Calculated properties

At the DFT (r2SCAN) level, S at the Mo(110)/bcc Ta(110) coincidence interface (lowest-energy site, 1 solute per 0.63 nm², 9:8 coincidence of surface cells, 19.5° rotation, Ta strained 1.1% and 1.1%) (remark: an idealized interface, with no sites tried inside the Ta; an atom of the conductor has entered the other material) shows a shortest S-Mo distance from the solute of 2.46 angstrom, a shortest S-Ta distance from the solute of 2.49 angstrom, a S solute charge from Bader analysis of -1.37 e and a volume of the Voronoi polyhedron around the S solute of 14.6 Å³.